Simulation summary

Compound & Symmetry & Functional & P_sp [μC cm⁻²] \\
\hline
beta-cuprous iodide & P63mc, No. 186 & r2SCAN+rVV10, at 0 K, by one route & 26.6 \\
monoclinic BiLiTe2 & Cm, No. 8 & r2SCAN+D4, at 0 K, by one route & 39.6 \\
Nb10O23I4 & Cmm2 & r2SCAN+rVV10, at 0 K, by one route & 44.6 \\
monoclinic Al4CrO10H5 & P21/m, No. 11 & r2SCAN+rVV10, at 0 K, by one route & 0.0 \\
monoclinic Sn2SiF8 & C2, No. 5 & r2SCAN+rVV10, at 0 K, by one route & 28.0 \\
wurtzite manganese monoxide & - & r2SCAN+U, at 0 K, by one route & 79.1 \\
Sr2CaC3S & P21 & BEEF-vdW, at 0 K, by one route & 38.0 \\
rhombohedral gallium oxide hydroxide (GaO(OH)) & R3m, No. 160 & r2SCAN+rVV10, at 0 K, by one route & 39.1 \\
monoclinic SnAlF5 & P21, No. 4 & r2SCAN, at 0 K, by one route & 45.2 \\
trigonal SnBi4Te7 & P-3m1, No. 164 & rev-vdW-DF2, at 0 K, by one route & 0.0 \\
monoclinic niobium(V) oxybromide (NbOBr3) & C2, No. 5 & r2SCAN+rVV10, at 0 K, by one route & 20.0 \\
orthorhombic niobium(V) oxynitride (NbON) & Pca21, No. 29 & r2SCAN, at 0 K, by one route & 54.6 \\
NbOI2 & C2 & r2SCAN+rVV10, at 0 K, by one route & 16.3 \\
hexagonal Al3ScC3 & P63/mmc, No. 194 & r2SCAN, at 0 K, by one route & 0.0 \\
rhombohedral PdCdBi2O6 & R3, No. 146 & vdW-DF3-opt2, at 0 K, by one route & 77.7 \\
orthorhombic Nb2NaO4Br3 & Cmm2, No. 35 & r2SCAN+rVV10, at 0 K, by one route & 27.9 \\